Simulation summary

With MACE-MPA-0 (machine-learned potential), we obtain for CoAgCuAl in Pmmm a lowest zone-centre optic mode frequency (negative when imaginary) of 96.15 1/cm.

With PET-OMat-S (machine-learned potential), we obtain for CrNi6Sn in P4/mmm a stiffness matrix element C44 of 103.4 GPa, a ν_H of 0.298, a longitudinal wave velocity of the polycrystalline aggregate of 5.597 km s⁻¹, a transverse elastic wave velocity in the polycrystal of 3.002 km s⁻¹ and a Debye temperature (elastic) of 436.1 K.

Calculations on W3Mo2 in Fmmm (+0.75% uniaxial strain along [001]) with r²SCAN yield a calculated bandgap energy of 0.00 eV.

With GGA-PBEsol, we obtain for AgIn2AsS4 in Pmn21 a formation energy per atom of -0.22 eV atom⁻¹.

Calculations on PdAg2Sn4 in C2/m with PET-OMat-S (machine-learned potential) yield a bulk modulus K of 62 GPa.

With GGA-PBEsol, we obtain for SrB2PtO6 in R-3 a median of the energy distribution of optical transitions of 6.660 eV.

With GGA-PBEsol, we obtain for Li2HgSiS2Se2 in Fmm2 a Debye temperature (elastic) of 228.0 K.

Calculations on Ta3CP in Cmcm with SevenNet-l3i5 (machine-learned potential) yield a bulk modulus K of 215 GPa.

Calculations on Zn5Sc3 in Cmmm with HSE06 yield a formation energy per atom of -0.33 eV atom⁻¹.

With HSE06, we obtain for L12 Fe3Ga a net magnetization of 1.98 μB per atom.

With evGW0@r2SCAN, we obtain for SrGaSiH in P3m1 (-2.4% biaxial strain in the (10-10) plane) a calculated bandgap energy of 0.93 eV.

Calculations on Cd2Al2Te4Se in P-3m1 with PET-OMat-S+D3(BJ) (machine-learned potential) (remark: without LO-TO splitting) yield an ω_max(Γ) of 393 1/cm.

Calculations on Pb3CdSSe3 in Cm with GGA-PBEsol yield a volume of 26.1 Å^3/atom.

Calculations on CsCuF6 in R-3 (+1% biaxial strain in the (10-10) plane) with r²SCAN yield a volume of 16.6 Å^3/atom.

Calculations on VNi in I41/amd with HSE06 (remark: doubtful: it includes the strain energy of another functional's geometry) yield a relative energy E_rel vs. the CsCl-type polymorph of 76.67 meV/atom.

Calculations on MnRhNiGa in Pmmm with GGA-PBEsol yield a volume of 12.7 Å^3/atom.